First-principles data

compound & space group & system & theory & result \\
\hline
K6RhCrF12 & R-3m & - & PBE & theoretical band gap 1.85 eV \\
cubic gallium arsenide & - & +1.5% (110) biaxial strain, out-of-plane dimension fixed & GFN1-xTB (tight binding) & lowest optical phonon at the zone centre (negative if imaginary) 198.6 cm⁻¹ \\